Simulation summary

LiAuGa2Te4 [I-4] by r2SCAN+rVV10 -> lattice thermal conductivity in its best direction at 300 K by the Boltzmann equation in r2SCAN 0.72 W/(m K)
magnesium aluminum rhodium oxide (MgAlRhO$_{4}$) [Imma, #74], temperature: 300, grain: 20 by DFT (r2SCAN) -> lattice thermal conductivity in its best direction at 300 K by the Boltzmann equation in r2SCAN 69.57 W/(m K), mean lattice thermal conductivity with one isotope of each element at 300 K by the Boltzmann equation in r2SCAN 55.88 W/(m K), share of the heat-carrying phonons' scattering that is by four-phonon collisions at 300 K by the Boltzmann equation in r2SCAN 2.6 %, free path beyond which half of the heat is carried at 300 K by the Boltzmann equation in r2SCAN 140.1 nm, lattice thermal conductivity along a at 300 K by the Boltzmann equation in r2SCAN 51.71 W/(m K), lattice thermal conductivity along b at 300 K by the Boltzmann equation in r2SCAN 69.57 W/(m K)
rubidium thallium manganese telluride (RbTlMn$_{3}$Te$_{4}$) [Pbam, #55], temperature: 300 by r2SCAN+rVV10 (remark: without scattering by spins) -> lattice thermal conductivity in its best direction at 300 K by the Boltzmann equation in r2SCAN 0.38 W/(m K), mean lattice thermal conductivity with one isotope of each element at 300 K by the Boltzmann equation in r2SCAN 0.33 W/(m K), lattice thermal conductivity along a at 300 K by the Boltzmann equation in r2SCAN 0.38 W/(m K), lattice thermal conductivity along b at 300 K by the Boltzmann equation in r2SCAN 0.38 W/(m K), lattice thermal conductivity along c at 300 K by the Boltzmann equation in r2SCAN 0.21 W/(m K)
Pt$_{2}$SiS$_{6}$ [C2/m, #12] by r2SCAN+rVV10 -> lattice thermal conductivity in its best direction at 300 K by the Boltzmann equation in r2SCAN 63.77 W/(m K)
TmBN$_{2}$ [R$\bar{3}$m, #166], temperature: 300 by DFT (r2SCAN) -> lattice thermal conductivity in its best direction at 300 K by the Boltzmann equation in r2SCAN 42.72 W/(m K), mean lattice thermal conductivity with one isotope of each element at 300 K by the Boltzmann equation in r2SCAN 33.37 W/(m K), share of the heat-carrying phonons' scattering that is by four-phonon collisions at 300 K by the Boltzmann equation in r2SCAN 7.4 %, free path beyond which half of the heat is carried at 300 K by the Boltzmann equation in r2SCAN 180.9 nm, lattice thermal conductivity along a at 300 K by the Boltzmann equation in r2SCAN 28.53 W/(m K), lattice thermal conductivity along b at 300 K by the Boltzmann equation in r2SCAN 28.53 W/(m K)
CuGaSi$_{2}$As$_{4}$ [I$\bar{4}$, #82], temperature: 300 by DFT (r2SCAN) -> lattice thermal conductivity in its best direction at 300 K by the Boltzmann equation in r2SCAN 28.09 W/(m K), mean lattice thermal conductivity with one isotope of each element at 300 K by the Boltzmann equation in r2SCAN 27.83 W/(m K), share of the heat-carrying phonons' scattering that is by four-phonon collisions at 300 K by the Boltzmann equation in r2SCAN 9.9 %, free path beyond which half of the heat is carried at 300 K by the Boltzmann equation in r2SCAN 322.4 nm, lattice thermal conductivity along a at 300 K by the Boltzmann equation in r2SCAN 28.09 W/(m K), lattice thermal conductivity along b at 300 K by the Boltzmann equation in r2SCAN 28.09 W/(m K)
CaAl2CO2 [P-3m1], temperature: 300 by DFT (r2SCAN) -> lattice thermal conductivity in its best direction at 300 K by the Boltzmann equation in r2SCAN 26.03 W/(m K), mean lattice thermal conductivity with one isotope of each element at 300 K by the Boltzmann equation in r2SCAN 26.23 W/(m K), share of the heat-carrying phonons' scattering that is by four-phonon collisions at 300 K by the Boltzmann equation in r2SCAN 5.0 %, free path beyond which half of the heat is carried at 300 K by the Boltzmann equation in r2SCAN 44.2 nm, lattice thermal conductivity along a at 300 K by the Boltzmann equation in r2SCAN 26.03 W/(m K), lattice thermal conductivity along b at 300 K by the Boltzmann equation in r2SCAN 26.03 W/(m K)
spinel magnesium chromite, temperature: 300 by DFT (r2SCAN) (remark: without scattering by spins) -> lattice thermal conductivity in its best direction at 300 K by the Boltzmann equation in r2SCAN 54.87 W/(m K), mean lattice thermal conductivity with one isotope of each element at 300 K by the Boltzmann equation in r2SCAN 55.85 W/(m K), lattice thermal conductivity along a at 300 K by the Boltzmann equation in r2SCAN 54.87 W/(m K), lattice thermal conductivity along b at 300 K by the Boltzmann equation in r2SCAN 54.87 W/(m K), lattice thermal conductivity along c at 300 K by the Boltzmann equation in r2SCAN 54.87 W/(m K)